First-principles data

When a Mo vacancy near the interface of amorphous HfO2 on monolayer MoS2 (3.1 Å into the monolayer MoS2 from interface 2, at a site bonded to 6 S) is calculated with TASK (remark: one site in one model; shallow levels aren't counted; the carrier is trapped on other atoms nearby; a broken-symmetry spin state), the stable charge with the Fermi level at the VBM of monolayer MoS2 is 4 e and the stable charge with the Fermi level at the CBM of monolayer MoS2 is -2 e.